Computed values

In2GeSiO7 (space group Cm), neutral interstitial hydrogen, 33-atom supercell, elemental reference states
functional: SevenNet-l3i5 (machine-learned potential)
formation energy: 0.0 eV

Cu2Al3 (space group I4/mmm), germanium substitutional on aluminum (next to 8 Al and 4 Cu), sublattice concentration 1/15
functional: r²SCAN
density of states within about 0.4 eV of the Fermi level: 0.308 states/eV per atom

Al4P2AsSb (space group Cm)
functional: PET-OMAD-S (machine-learned potential)
volume: 23 Å³ per atom

MgRh6As4 (space group P-6m2), platinum substitutional on rhodium (4-fold site), sublattice concentration 1/18
functional: PBEsol
substitution energy: 0.4 eV

Si3H, sheet, with Br for the outermost H
functional: PBEsol
mean distance to the nearest neighbour: 2.290 Å
height between the outermost atoms: 11.48 Å
distance from a replaced site to the nearest atom of the rest of the film: 2.229 Å

KLaTi2O6 (space group I-42m), (100) surface, film 10.9 angstroms in thickness
functional: r²SCAN
surface energy: 1.0 J/m²

W2MoS6 (space group Cm), sheet, 1L nanosheet
functional: PBE+D3(BJ)
cleavage energy: 0.5 J/m²

Cs4PF (space group Pmn21), (100) surface, film 8.5 angstroms in thickness
functional: WC
remark: doubtful
work function: 0.8 eV